First-principles data

beta-NaFeO2-type ZnGeN2, (010) facet, 16.0 Å thick by HSE06 hybrid DFT -> calculated energy gap 2.95 eV; vs expt.: bulk ZnGeN2 (Pna21): band gap = 3.2 eV
Nb6PtGa in I4/mmm, (100) surface, 11.9 Å film by HSE12s -> calculated energy gap 0.00 eV
Fe3RuCo2Ni2 in Fmm2 by HISS -> calculated energy gap 0.00 eV
HfSn2GeO8 in Immm, (010) surface, 10.0 Å film by LAK -> calculated energy gap 1.67 eV